C8H14ClGaN6S2 (P-1), H vacancy, site 2i at 0.22 0.23 0.76 by r²SCAN+rVV10 with HSE06 band edges => (+/0) donor level above the valence band 0.13 eV, (+/0) donor level below the conduction band 2.14 eV, (0/-) acceptor level above the valence band 1.88 eV, (0/-) acceptor level below the conduction band 0.39 eV
monoclinic magnesium tungstate, (010)-oriented surface, 2 O termination above Mg by r²SCAN => surface energy γ 0.66 J/m²
KLa2Cl7 (Cmmm) by r²SCAN+rVV10 => E_f -2.65 eV/atom
Ni3PdSi4 (P21/m), dilute Mg solute by r²SCAN (remark: it replaces Si; with a chemical potential of -0.1 eV for the replaced atom) => dissolution energy from the elemental solute -0.02 eV